Calculated properties

CaF2-type NiSi2 | GFN1-xTB (tight binding) (remark: without LO-TO splitting) | highest Γ-point phonon frequency: 185 cm⁻¹
In2Ga3NAs4 (R3m) | PET-OMAD-S (machine-learned potential) (remark: without LO-TO splitting) | highest Γ-point phonon frequency: 570 cm⁻¹
Nb3VWC5 (R3m) | PET-OMat-S (machine-learned potential) (remark: without LO-TO splitting) | highest Γ-point phonon frequency: 647 cm⁻¹
Au3Cl2Br (Immm) | PET-OMat-S (machine-learned potential) (remark: without LO-TO splitting) | highest Γ-point phonon frequency: 156 cm⁻¹
α-SnO (P4/nmm) | r2SCAN+rVV10 (remark: without LO-TO splitting) | highest Γ-point phonon frequency: 480 cm⁻¹
ε-GaSe | PET-OMat-S+D3(BJ) (machine-learned potential) (remark: without LO-TO splitting) | highest Γ-point phonon frequency: 300 cm⁻¹ [experiment: highest zone-centre phonon 308 cm⁻¹ (ε, 298 K, A1' mode, Raman)]
Pd2AgCu (Fm-3m) | PET-OMat-S (machine-learned potential) (remark: without LO-TO splitting) | highest Γ-point phonon frequency: 192 cm⁻¹
SrCd2As2 (P-3m1), biaxially strained by +1.2% in the (0001) plane | PET-MAD-S 1.6 (machine-learned potential) (remark: without LO-TO splitting) | highest Γ-point phonon frequency: 158 cm⁻¹
antifluorite Na2Te, uniaxial strain ε = +2.4% along [111] | PW91 (remark: without LO-TO splitting) | highest Γ-point phonon frequency: 155 cm⁻¹
Hg3STe2 (P3m1), +1.5% uniaxial strain along [0001], other dimensions held | PET-OMAD-S (machine-learned potential) (remark: without LO-TO splitting) | highest Γ-point phonon frequency: 232 cm⁻¹
Sc2InGaS6 (R3) | SevenNet-l3i5 (machine-learned potential) (remark: without LO-TO splitting) | highest Γ-point phonon frequency: 329 cm⁻¹
HfGeO4 (I-4m2) | PET-OMat-S (machine-learned potential) (remark: without LO-TO splitting) | highest Γ-point phonon frequency: 716 cm⁻¹
SnSi5 (Imm2) | BLYP (remark: without LO-TO splitting) | highest Γ-point phonon frequency: 465 cm⁻¹
Cu3Ga (Pm-3m), on the lattice of Ni3Ga | DFT-r2SCAN (remark: without LO-TO splitting) | highest Γ-point phonon frequency: 285 cm⁻¹
HfZr3S8 (P-43m) | SevenNet-l3i5 (machine-learned potential) (remark: without LO-TO splitting) | highest Γ-point phonon frequency: 360 cm⁻¹
SnSi2CO8 (P-4m2) | DFT (LDA) (remark: without LO-TO splitting) | highest Γ-point phonon frequency: 1249 cm⁻¹